Computed values

Q: What does BEEF-vdW on rev-vdW-DF2 geometries give for an ordered monolayer of the phosphonic acid C12H27O3P (R-PO(OH)2 → RPO3H* + ½ H2, R = dodecyl) on bare Ti(0001) (4.49 molecules per nm², 1 per cell) (remark: not checked against measurements; r2SCAN+rVV10's magnetism here may be an artefact; without spin, though the layer may be magnetic)?
A: The reaction energy per molecule relative to the uncoated surface and gas-phase molecules (negative = favorable) is -4.14 eV.

Q: What does r²SCAN+rVV10 + harmonic transition-state theory on rescaled r²SCAN geometries and vibrations give for B migration by the interstitial mechanism in Ta2N (space group P-31m) (at rest B takes a site of N and pushes that atom out, in the slowest direction, along [001]) (remark: not checked against measurements; the lowest interstitial has a host atom off its site, which may take a high barrier to reach; in the undisturbed crystal it would dissolve less, bind to vacancies more strongly and perhaps move faster; reaching this path from the most stable site may cost more)?
A: The log10 of the diffusion coefficient in m²/s at 100 °C is -54.2, the log10 of the diffusion coefficient in m²/s at 400 °C is -32.7, the log10 of the diffusion coefficient in m²/s at 800 °C is -22.7, the activation energy for diffusion from the Arrhenius slope at 400 °C is 3.58 eV and the log10 D0 (D0 in m²/s, T = 400 °C) is -5.8.

Q: What does r²SCAN+rVV10//rev-vdW-DF2 give for HCOO/Rh(111) with 1.9 acac nm⁻² preadsorbed (1.57 nm² cell, acac: acetylacetonate) (remark: the same calculation in rev-vdW-DF2 missed its lab check on clean surfaces; the slab's lower magnetic state isn't used)?
A: The formation energy (gas-phase references: H2O, CH4, H2) is 1.06 eV.

Task: estimate the HSE06 on r²SCAN geometries result for amorphous InGaZnO_x (In/Ga/Zn molar ratio 1/4/1) (defects: none) (remark: such values missed their lab check; a learned potential made the glass).
Answer: mean size of the quadrupole coupling C_Q of ⁶⁷Zn, highest of 8 quenched samples 26.8 MHz, 1σ spread in mean magnitude of C_Q for ⁶⁷Zn between 8 independently quenched samples 2.3 MHz, mean size of the quadrupole coupling C_Q of ⁷¹Ga, mean over 8 quenched samples 16.8 MHz, gallium-71 mean absolute C_Q (min of 8 quenched samples) 16.4 MHz, average magnitude of the ⁷¹Ga quadrupole coupling constant C_Q, maximum of 8 quenched samples 18.0 MHz and 1σ scatter of the mean absolute C_Q = e²qQ/h of ⁷¹Ga over 8 quenched samples 0.5 MHz

Q: What does ωB97M-V//r²SCAN+rVV10 give for WCl5 adsorbed on bare monoclinic HfO2(001) (coverage 0.95 per nm², intact) (remark: not checked against measurements; the surface is metastable, as it has a lower form; at best metastable, as a reacted form is lower in r2SCAN+rVV10)?
A: The energy of adsorption, negative when adsorption is favorable is -4.12 eV.

Task: estimate the PBE0-D3(BJ)/SMD//B3LYP-D4 with no outer waters result for the aqueous conversion of [Mg(NO3)(OH)(H2O)4] (octahedral, singlet, ligand bound by 1 O) to [Mg(NO3)(OH)(H2O)3] (trigonal bipyramidal, singlet, ligand bound by 1 O) (balanced by liquid water; ligand, in any protonation state: nitrate) (remark: not checked against measurements).
Answer: standard Gibbs free energy change at 25 °C 6.6 kJ/mol

Q: What does ωB97M-V//r²SCAN+rVV10 give for the reaction Hf(tfac)2* + 2 F* → Hf vacancy + HfF2(tfac)2(g) (tfac = trifluoroacetylacetonate) at a top Hf atom (originally bonded to 6 F; already out on the surface, 6.3 Å from its lattice site) on fluorinated monoclinic HfO2(-111), with 18.3 F per nm² (in a rebuilt form of the surface, 1.31 nm² cell) (remark: not checked against measurements; crowded by its periodic images; the surface has many rebuilt forms, and lower ones may exist; the surface is metastable, as it has a lower form)?
A: The desorption energy (E_des) of the etch product is 3.86 eV.

Q: What does transition-state theory on PBEsol with r²SCAN+rVV10's prefactor give for a lone Ga ad-atom on Ru(0001) (remark: the same calculation in r2SCAN+rVV10 missed its lab check on barriers; only a scale, as the barrier is under 3 kT)?
A: The adatom hop rate per path along the easy diffusion direction at 400 °C is 1.6e+11 s⁻¹.

Q: What does DFT-r2SCAN give for Ru substituting for Mo at the (112)[1-10] symmetric tilt grain boundary in C11b MoSi2 (substituting on the most compressed Mo site, one solute atom per 0.82 nm²) (remark: not checked against measurements)?
A: The segregation energy E_seg (zero: solute substituting in bulk MoSi2, negative: bound) is -0.33 eV.

Q: What does DD-PBE0 on HSE06 geometries give for Ca on Ga's site next to Mn on Ga's site in wurtzite GaN (space group P63mc) (charge -1, spin 2, about Cs symmetry, nucleus: Mn with 4 N at 1.87 to 2.04 Å, part of the defect and with the most spin) (remark: transition-metal guests' couplings missed their lab check; the orbital term is left out, and may be large)?
A: The ⁵⁵Mn isotropic hyperfine coupling constant is -94.5 MHz and the dipolar part T of the ⁵⁵Mn hyperfine interaction (A∥ = a_iso + 2T) is 19.1 MHz.

Task: estimate the DFT-r2SCAN result for interstitial O at the As-core 90° Lomer dislocation in cubic GaAs (space group F-43m) (Burgers vector 1/2⟨110⟩, line along ⟨110⟩, glide plane (001), core structure: 5/7 ring, one defect per 16.0 Å of line) (remark: not checked against measurements; includes the potential of a charged line, which depends on the cell; the crystal between the cell's cores is strongly sheared).
Answer: core-site defect level (0/-2) above bulk Ev 0.29 eV

Task: estimate the DFT-PBEsol result for B at the Σ5 (210)[001] symmetric tilt boundary in body-centred cubic W (1.11 at/nm² of solute) (remark: the same calculation in r2SCAN missed its lab check).
Answer: min. E_seg, E(most stable segregation site) − E(most stable site in bulk W) -4.16 eV